Simulation summary

Task: estimate the r²SCAN+rVV10 result for C10H22MnN4O16P4 (P-1).
Answer: magnetic moment per atom 0.1 μB per atom

Task: estimate the r²SCAN result for B6 Co21 Ga2 (Fm-3m) (at 2 GPa).
Answer: magnetic moment per atom 0.9 μB per atom

Task: estimate the HISS result for Ni5 Sn1 (R32) (spins ferromagnetic).
Answer: magnetic moment per atom 0.5 μB per atom

Task: estimate the GGA-PBEsol result for Ni7 Sb1 (P-6m2).
Answer: magnetic moment per atom 0.2 μB per atom

Q: What does GGA-PBEsol give for Al3 Co4 Si1 (P4/mmm) (at 10 GPa)?
A: The magnetic moment per atom is 0.1 μB per atom.

Q: What does GGA-PBEsol give for Ag2 Cu1 F4 (Cmce) (+0.5% biaxial strain in the (001) plane)?
A: The magnetic moment per atom is 0.1 μB per atom.

Task: estimate the HSEsol result for Fe1 La2 Li1 O6 (R-3) (-3% biaxial strain in the (11-20) plane) (remark: not the ground state).
Answer: magnetic moment per atom 0.3 μB per atom

Q: What does AM05 give for Ir1 Ni5 (P-62m) (at 4 GPa)?
A: The magnetic moment per atom is 0.6 μB per atom.

Q: What does HSE give for NpO2 (Fm-3m)?
A: The magnetic moment per atom is 1.0 μB per atom.

Q: What does LDA give for Cl6 K1 Ni1 Rh1 (P-31m)?
A: The magnetic moment per atom is 0.2 μB per atom.

Q: What does GGA-PBEsol give for Cr2 Si2 Sm1 (I4/mmm) (remark: doubtful: the run may have ended in a false, metastable or unconverged electronic or spin state)?
A: The magnetic moment per atom is 1.2 μB per atom.

Q: What does GGA-PBEsol give for Ce1 Cu2 Ge2 La1 (P-6m2)?
A: The magnetic moment per atom is 0.1 μB per atom.

Task: estimate the GGA-PBEsol result for La1 O6 Ru1 Sr2 (P-1).
Answer: magnetic moment per atom 0.3 μB per atom

Task: estimate the r²SCAN result for Re1 Se4 Sn1 (P2/m).
Answer: magnetic moment per atom 0.3 μB per atom

Task: estimate the OFR2 result for OsRhPtNi (Pmmm) (on the lattice of FeRhPtNi).
Answer: magnetic moment per atom 0.0 μB per atom

Task: estimate the HSE result for F5 Gd1 Sr1 (P4/mmm).
Answer: magnetic moment per atom 1.0 μB per atom